Calculated properties

Formula & Case & Method & Remark & Result \\
\hline
amorphous SiO2 film surface with an areal OH density of 4.1/nm² & reaction O-[C3H9Si]* + AlCl3 → O-AlCl2* + [C3H9Si]Cl at a full inhibitor layer of (dimethylamino)trimethylsilane (bound by SiMe3(NMe2) + H* → SiC3H9* + C2H7N; 2.8 per nm²), 1.45 nm² cell, gas at 10 Pa & transition-state theory on r2SCAN+rVV10 & not checked against measurements; one patch of a glass that a learned potential made; the slab has a lower form; with estimated vibrations & Arrhenius activation energy Ea with the adsorbed state as initial state, T = 250 °C 1.17 eV; log10 of the first-order pre-exponential factor for reaction of the adsorbed species in s⁻¹ at 250 °C 12.7; log10(k/s⁻¹) from the adsorbed state at 250 °C 1.4; log10 of the rate constant of the reverse reaction in s⁻¹ at 250 °C 6.0; log10 of the fraction of impinging molecules that react at 250 °C -8.2 \\
Si(100)-(2×1), with one H on each dimer atom & reaction Mo(C6H6)2 → Mo(C6H6)* + C6H6, 1.18 nm² cell, gas at 10 Pa & transition-state theory on r2SCAN+rVV10 & this method missed its lab check on sticking probabilities; a lower path may exist; other bonds change too; the saddle covers only part of the step & Arrhenius activation energy Ea with the adsorbed state as initial state, T = 250 °C 1.63 eV; log10 of the first-order pre-exponential factor for reaction of the adsorbed species in s⁻¹ at 250 °C 13.3; log10(k/s⁻¹) from the adsorbed state at 250 °C -2.4; log10 of the rate constant of the reverse reaction in s⁻¹ at 250 °C 2.6 \\
clean Ru(10-10) surface & reaction HfCl4 → HfCl3* + Cl*, 0.92 nm² cell, gas at 10 Pa & transition-state theory on rev-vdW-DF2//r2SCAN+rVV10 & this method missed its lab check on sticking probabilities; its electronic state is in doubt; r2SCAN+rVV10's magnetism here may be an artefact & Arrhenius activation energy Ea with the adsorbed state as initial state, T = 250 °C 0.23 eV; log10(k/s⁻¹) from the adsorbed state at 250 °C 10.6; log10 of the rate constant of the reverse reaction in s⁻¹ at 250 °C 11.4; log10 of the site-normalized forward reaction rate in s⁻¹ at 250 °C, treating the reaction as irreversible 4.1 \\
clean Mo(110) surface & reaction InCp → C5H4In* + H* (by C-H scission; InCp = (cyclopentadienyl)indium), 1.12 nm² cell, gas at 10 Pa & transition-state theory on r2SCAN+rVV10 & this method missed its lab check on sticking probabilities; a higher saddle may lie on the way; the adsorbed molecule has a nearly broken bond; with estimated vibrations & Arrhenius activation energy Ea with the adsorbed state as initial state, T = 250 °C 0.22 eV; log10 of the first-order pre-exponential factor for reaction of the adsorbed species in s⁻¹ at 250 °C 13.1; log10(k/s⁻¹) from the adsorbed state at 250 °C 11.0 \\
amorphous Al2O3 film surface with an areal OH density of 7.2/nm² & reaction [C6H6N]* + MoO2Cl2 → Cl* + [C6H6N]MoO2Cl at a full inhibitor layer of aniline (bound by aniline + OH* → C6H6N* + H2O; 4.5 per nm²), 1.11 nm² cell, gas at 10 Pa & transition-state theory on optB88-vdW//r2SCAN+rVV10 & not checked against measurements; from a constrained structure, not a true saddle; one patch of a glass that a learned potential made; the constraint may raise the top; the slab has a lower form; with estimated vibrations & Arrhenius activation energy Ea with the adsorbed state as initial state, T = 400 °C 1.47 eV; log10(k/s⁻¹) from the adsorbed state at 400 °C 1.3; log10 of the fraction of impinging molecules that react at 400 °C -13.3 \\
bare Cu(111) & reaction AlMe3 → C3H8Al* + H* (by C-H scission; AlMe3 = trimethylaluminium) at a full inhibitor layer of butanethiol (bound by BuSH → C4H9S* + ½ H2; 6.1 per nm²), less one molecule per cell,, 1.48 nm² cell, gas at 10 Pa & transition-state theory on optB88-vdW//r2SCAN+rVV10 & not checked against measurements; an unconfirmed saddle; with estimated vibrations & Arrhenius activation energy Ea with the adsorbed state as initial state, T = 250 °C 1.26 eV; log10(k/s⁻¹) from the adsorbed state at 250 °C 0.8; log10 of the rate constant of the reverse reaction in s⁻¹ at 250 °C 5.3; log10 of the fraction of impinging molecules that react at 250 °C -11.3 \\
amorphous Si3N4 with 4.3 NH2 and 4.3 NH per nm² & reaction NH2* + OctPO3H2 → C8H18O3P* + NH3 (OctPO3H2 = octylphosphonic acid), 2.33 nm² cell, gas at 10 Pa & transition-state theory on HSE06-D3(BJ)//r2SCAN+rVV10 & r2SCAN+rVV10 missed its lab check on sticking probabilities; its edge-sharing tetrahedra may be unusually reactive; one patch of a glass that a learned potential made; the slab has a lower form; with estimated vibrations & Arrhenius activation energy Ea with the adsorbed state as initial state, T = 250 °C 0.82 eV; log10(k/s⁻¹) from the adsorbed state at 250 °C 5.9; log10 of the fraction of impinging molecules that react at 250 °C 0.0 \\
clean W(110) surface & reaction Ru(acac)2(CO)2 → C12H13O6Ru* + H* (by C-H scission; Ru(acac)2(CO)2 = bis(acetylacetonato)dicarbonylruthenium), 1.48 nm² cell, gas at 10 Pa & transition-state theory on rev-vdW-DF2//r2SCAN+rVV10 & this method missed its lab check on sticking probabilities; a lower path may exist; crowded by its periodic images; the adsorbed molecule has a nearly broken bond & Arrhenius activation energy Ea with the adsorbed state as initial state, T = 250 °C 1.52 eV; log10(k/s⁻¹) from the adsorbed state at 250 °C -1.2 \\
bare Co(0001) & reaction HfCl4 → HfCl3* + Cl* at a full inhibitor layer of ethanol (bound by EtOH → C2H5O* + ½ H2; 5.4 per nm²), 1.47 nm² cell, gas at 10 Pa & transition-state theory on rev-vdW-DF2//r2SCAN+rVV10 & not checked against measurements; from a constrained structure, not a true saddle; the inhibitors move aside, over an unknown barrier; the top may be a constrained point on the way into the layer; with estimated vibrations & Arrhenius activation energy Ea with the adsorbed state as initial state, T = 250 °C 0.60 eV; log10(k/s⁻¹) from the adsorbed state at 250 °C 6.3; log10 of the rate constant of the reverse reaction in s⁻¹ at 250 °C 4.6; log10 of the site-normalized forward reaction rate in s⁻¹ at 250 °C, treating the reaction as irreversible -4.0 \\
amorphous MoO3 with an OH density of 4.1 nm⁻², as a model of native Mo oxide & reaction O-H* + Hf(MeCp)2Me(OMe) → O-Hf(MeCp)2Me* + MeOH (Hf(MeCp)2Me(OMe) = methoxo(methyl)bis(methylcyclopentadienyl)hafnium), 1.46 nm² cell, gas at 10 Pa & transition-state theory on HSE06-D3(BJ)//r2SCAN+rVV10 & r2SCAN+rVV10 missed its lab check on sticking probabilities; a lower, reacted state exists; an electron probably moves on adsorption; an upper limit; from a constrained structure, not a true saddle; one patch of a glass that a learned potential made; with estimated vibrations & Arrhenius activation energy Ea with the adsorbed state as initial state, T = 250 °C 0.09 eV; log10(k/s⁻¹) from the adsorbed state at 250 °C 10.2 \\
amorphous Ta2O5 film surface with an areal OH density of 4.7/nm² & reaction [C6H6N]* + MoCl5 → Cl* + [C6H6N]MoCl4 at a full inhibitor layer of aniline (bound by aniline + OH* → C6H6N* + H2O; 3.9 per nm²), less one molecule per cell,, 1.27 nm² cell, gas at 10 Pa & transition-state theory on HSE06-D3(BJ)//r2SCAN+rVV10 & not checked against measurements; an unconfirmed saddle; one patch of a glass that a learned potential made; the adsorbed precursor is ionized, so this holds only at about one per cell; the slab has a lower form; with estimated vibrations & Arrhenius activation energy Ea with the adsorbed state as initial state, T = 400 °C 0.38 eV; log10(k/s⁻¹) from the adsorbed state at 400 °C 9.2 \\
hydroxylated monoclinic ZrO2(-111) with 4.5 bridging OH nm⁻² & reaction [C4H11O3P]* + Ru(tmm)(CO)3 → [C4H11O3P]Ru(tmm)(CO)2* + CO (Ru(tmm)(CO)3 = tricarbonyl(trimethylenemethane)ruthenium) at a full inhibitor layer of butylphosphonic acid (bound by BuPO3H2 + OH* → PC4H10O3* + H2O; 4.5 per nm²), less one molecule per cell,, 1.33 nm² cell, gas at 10 Pa & transition-state theory on optB88-vdW//r2SCAN+rVV10 & not checked against measurements; from a constrained structure, not a true saddle; the reference layer relaxed to a lower form; with estimated vibrations & Arrhenius activation energy Ea with the adsorbed state as initial state, T = 250 °C 2.29 eV; log10(k/s⁻¹) from the adsorbed state at 250 °C -8.8; log10 of the rate constant of the reverse reaction in s⁻¹ at 250 °C 6.8; log10 of the fraction of impinging molecules that react at 250 °C -20.0 \\
clean TiN(100) & reaction [C4H10N]* + Ru(tmm)(CO)3 → [C4H10N]Ru(tmm)(CO)2* + CO (Ru(tmm)(CO)3 = tricarbonyl(trimethylenemethane)ruthenium) at a full inhibitor layer of butylamine (bound by BuNH2 → C4H10N* + ½ H2; 5.6 per nm²), less one molecule per cell,, 1.78 nm² cell, gas at 10 Pa & transition-state theory on optB88-vdW//r2SCAN+rVV10 & not checked against measurements; a higher saddle may lie on the way; a spectator ligand has slipped on or left its metal; an unconfirmed saddle; its electronic state is in doubt; with estimated vibrations & Arrhenius activation energy Ea with the adsorbed state as initial state, T = 250 °C 2.39 eV; log10(k/s⁻¹) from the adsorbed state at 250 °C -12.1 \\
native cobalt oxide, modelled as wurtzite CoO(0001) with 5.7 bridging OH/nm² & reaction MoOF4 → MoOF3* + F*, 1.40 nm² cell, gas at 10 Pa & transition-state theory on r2SCAN+rVV10 & this method missed its lab check on sticking probabilities; a higher saddle may lie on the way; includes a rearrangement of the surface; other bonds change too & Arrhenius activation energy Ea with the adsorbed state as initial state, T = 250 °C 0.65 eV; log10 of the first-order pre-exponential factor for reaction of the adsorbed species in s⁻¹ at 250 °C 13.0; log10(k/s⁻¹) from the adsorbed state at 250 °C 6.7; log10 of the site-normalized forward reaction rate in s⁻¹ at 250 °C, treating the reaction as irreversible 4.2 \\
amorphous HfO2 film surface with an areal OH density of 6.7/nm² & reaction [C5HF6O2]* + HfCp(NMe2)3 → NMe2* + [C5HF6O2]Hf(C5H5)(NMe2)2* (HfCp(NMe2)3 = (cyclopentadienyl)tris(dimethylamido)hafnium) at a full inhibitor layer of hexafluoroacetylacetone (enol) (bound by Hhfac + OH* → C5HO2F6* + H2O; 2.5 per nm²), 1.19 nm² cell, gas at 10 Pa & transition-state theory on r2SCAN+rVV10 & not checked against measurements; from a constrained structure, not a true saddle; one patch of a glass that a learned potential made; with estimated vibrations & Arrhenius activation energy Ea with the adsorbed state as initial state, T = 250 °C 3.96 eV; log10 of the first-order pre-exponential factor for reaction of the adsorbed species in s⁻¹ at 250 °C 8.1; log10(k/s⁻¹) from the adsorbed state at 250 °C -30.0; log10 of the fraction of impinging molecules that react at 250 °C -43.1 \\
clean C54-TiSi2(001) & reaction Hf(NMe2)4 → C8H23HfN4* + H* (by C-H scission; Hf(NMe2)4 = tetrakis(dimethylamido)hafnium) at a full inhibitor layer of butanal (bound by butanal → C4H7O* + H*; 3.8 per nm²), 1.57 nm² cell, gas at 10 Pa & transition-state theory on rev-vdW-DF2//r2SCAN+rVV10 & not checked against measurements; an unconfirmed saddle; the inhibitors move aside, over an unknown barrier; the slab has a lower form; with estimated vibrations & Arrhenius activation energy Ea with the adsorbed state as initial state, T = 250 °C 0.99 eV; log10(k/s⁻¹) from the adsorbed state at 250 °C -1.5; log10 of the fraction of impinging molecules that react at 250 °C -13.1 \\
amorphous Si2N2O (1.7 NH2/nm², 3.4 OH/nm², 3.4 NH/nm²) & reaction O-H* + Hf(NMe2)4 → O-Hf(NMe2)3* + HNMe2 (with further changes of bonds; Hf(NMe2)4 = tetrakis(dimethylamido)hafnium), 1.18 nm² cell, gas at 10 Pa & transition-state theory on HSE06-D3(BJ)//r2SCAN+rVV10 & r2SCAN+rVV10 missed its lab check on sticking probabilities; crowded by its periodic images; its edge-sharing tetrahedra may be unusually reactive; one patch of a glass that a learned potential made; the adsorbed molecule has a nearly broken bond; the slab has a lower form; with estimated vibrations & Arrhenius activation energy Ea with the adsorbed state as initial state, T = 250 °C 0.16 eV; log10(k/s⁻¹) from the adsorbed state at 250 °C 9.8 \\
AlN(0001) surface terminated by NH2 on three quarters of the top Al and by NH3 on the remaining quarter & reaction N-H* + Ru(dmpd)2 → N-Ru(dmpd)* + Hdmpd (Ru(dmpd)2 = bis(2,4-dimethylpentadienyl)ruthenium), 1.00 nm² cell, gas at 10 Pa & transition-state theory on HSE06-D3(BJ)//r2SCAN+rVV10 & r2SCAN+rVV10 missed its lab check on sticking probabilities; a lower path may exist; the polar slab has an unscreened field & Arrhenius activation energy Ea with the adsorbed state as initial state, T = 250 °C 2.92 eV; log10(k/s⁻¹) from the adsorbed state at 250 °C -15.5; log10 of the rate constant of the reverse reaction in s⁻¹ at 250 °C 7.4; log10 of the fraction of impinging molecules that react at 250 °C -26.9 \\